DFT results

Within r2SCAN with HSE06 band edges, vanadium at the Te position in Ba2 O6 Sr1 Te1 (space group R3̄) (remark: further charges may be stable) is found to have a PL FWHM (300 K, electron capture, initial charge 0) of 0.80 eV.
Within HSE06, the (001) surface of Mn1 Sb2 Te4 (space group C2/m) (top layer Te, then Sb, Te and Mn, from the bulk band edges) is found to have a conduction band minimum below the vacuum level of 3.95 eV.
Within r2SCAN+U, the (100) surface of Ni2Ge3O8 (space group C2/m) (ending in Ni over 2 O) is found to have a surface energy of 0.69 J/m^2.
A vacant Cd site (Va_{Cd}) in ordered Mg₀.₅Cd₀.₅Te (space group R3m) (in the growth that favours it most) was studied in r2SCAN+rVV10 with HSE06 band edges (remark: further charges may be stable), where its ΔHf (EF = E_VBM + Eg/2) equals 1.34 eV.
Within r2SCAN+U, a neutral vacant P site (Va_{P}) in Co2 O5 P1 (space group I4₁/amd) (P-rich) (remark: Another defect let the crystal relax to a form that is 17 meV per atom lower, so the crystal is unstable at 0 K, and these numbers are for the undistorted form) is found to have a formation energy of 13.27 eV.
N at the O position paired with a vacant O site (N_{O}–Va_{O}) in cassiterite (SnO₂) was studied in HSE06 (remark: at or just beyond a band edge in HSE06), where its transition level ε(-1/+1) measured from the VBM equals 3.03 eV and its transition level ε(-1/+1) measured down from the CBM equals -0.19 eV.
Within r2SCAN, the (001) surface of Co1 Rh2 Sn1 (space group I4/mmm) (top layer 2 Rh, then CoSn) is found to have a work function of 4.40 eV.
Within r2SCAN, the (111) surface of LaNi2Al3 (space group Cmcm) (ending in La over Ni) is found to have an outward displacement of the outermost La atoms relative to the slab centre of -0.04 Å.
The (101) surface of La5 Li5 N12 Si4 (space group P4̄b2) (top layer LaN₂ (out of LiLaSiN₂), then LiN, from the bulk band edges) was studied in HSE06, where its ionization potential equals 4.09 eV.
Within r2SCAN, a dilute Si solute in epsilon-HfH2 (space group I4/mmm) (remark: it replaces Hf) is found to have a ΔH_sol at saturation of 5.72 eV and a ΔV on adding the solute of 5.8 Å³ per solute atom.
The (101̄0) surface of Mg3 Nb6 O11 (space group P3̄m1) (top layer half a layer of O, then MgO, from the bulk band edges) was studied in HSE06, where its ionization potential equals 4.31 eV.
Re on Mo's site in 3R-MoSeS (space group R3m) (in the growth that favours it most) was studied in r2SCAN+rVV10 with HSE06 band edges, where its ΔHf (EF = E_VBM + Eg/2) equals 0.70 eV.
Mg at the Ga position paired with H at an interstitial site (Mg_{Ga}–Hᵢ) in As1 Ga1 was studied in r2SCAN, where its pair binding energy (energy cost of separating the pair) for Mg_{Ga}⁻¹ + Hᵢ⁺¹ ⇌ (Mg_{Ga}-Hᵢ)⁰ equals 0.57 eV and its pair binding energy (energy cost of separating the pair) for Mg_{Ga}⁻¹ + Hᵢ⁻¹ ⇌ (Mg_{Ga}-Hᵢ)⁻² equals -0.13 eV.
The (001) surface of MnFe4B2P (space group I4/mcm) (ending in half a plane of P over 2 Fe) was studied in r2SCAN, where its isotropic surface stress f (tensile positive) equals 1.6 N/m.
Mg at the B position paired with a N-on-B antisite defect (Mg_{B}–N_{B}) in h-BN was studied in HSE06, where its transition level ε(+1/+2) measured from the VBM equals 0.27 eV, its transition level ε(+1/+2) measured down from the CBM equals 5.28 eV, its transition level ε(0/+1) measured from the VBM equals 1.87 eV, its transition level ε(0/+1) measured down from the CBM equals 3.68 eV, its transition level ε(-1/0) measured from the VBM equals 3.49 eV and its transition level ε(-1/0) measured down from the CBM equals 2.06 eV.
A S-on-Ge antisite defect (S_{Ge}) in Al1 Ge1 S3 Tl1 (space group P2₁/m) was studied in r2SCAN with HSE06 band edges, where its transition level ε(-1/0) measured from the VBM equals 0.01 eV, its transition level ε(-1/0) measured down from the CBM equals 1.10 eV, its transition level ε(-2/-1) measured from the VBM equals 0.05 eV and its transition level ε(-2/-1) measured down from the CBM equals 1.06 eV.
Within r2SCAN+U, the (010) surface of Mn2 Na3 O6 Sb1 (space group C2/m) (top layer NaMn, then 2 O) is found to have an on-site magnetic moment μ of the outermost Mn atoms of 3.95 Bohr magnetons.
Within HSE06, the (101̄) surface of B1 S2 (space group P2₁/c) (top layer S (out of BS), then 2 S, B (out of BS), S, B, B, S and BS, from the bulk band edges) is found to have a conduction band minimum below the vacuum level of 3.16 eV.
Si at the B position (Si_{B}) in B1 Ca1 Ga1 O4 (space group Ccc2) (in the growth that favours it most) was studied in r2SCAN with HSE06 band edges, where its ΔHf (EF = E_VBM + Eg/2) equals 0.66 eV.
Within r2SCAN with HSE06 band edges, a Na-on-Y antisite defect (Na_{Y}) in F1 Na1 O4 P1 Y1 (space group C2/m) (in the growth that favours it most) (remark: further charges may be stable) is found to have a defect formation energy at the valence band maximum (q = -1) of 4.47 eV and a defect formation energy at the valence band maximum (q = -2) of 6.91 eV.
The (101) surface of As2 In1 O8 Sc1 (space group I4̄m2) (top layer In, then 2 O, from the bulk band edges) was studied in HSE06, where its ionization potential equals 8.09 eV.
Within r2SCAN+rVV10 with HSE06 band edges, a vacant Si site (Va_{Si}) in olivine-type Ca₂SiSe₄ (in the growth that favours it most) (remark: further charges may be stable) is found to have a ΔHf (EF = E_VBM + Eg/2) of 2.81 eV.
VSeS (space group P3m1) was studied in r2SCAN+rVV10, where its single-layer total magnetization equals 1.05 μB per formula unit, its layer thickness between outermost atomic planes equals 2.96 Å, its layer strain upon isolation from the bulk equals -0.3 %, its layer-to-layer distance in the crystal equals 5.95 Å and its closest interlayer contact distance equals 3.57 Å.
Pm at the Sb position (Pm_{Sb}) in Ge1 Sb2 Te4 (space group R3m) (site 3a at 0 0 0.57, in the growth that favours it most) was studied in r2SCAN+rVV10 with HSE06 band edges, where its defect formation energy at the valence band maximum (q = 0) equals 0.95 eV and its defect formation energy at the valence band maximum (q = -2) equals 1.77 eV.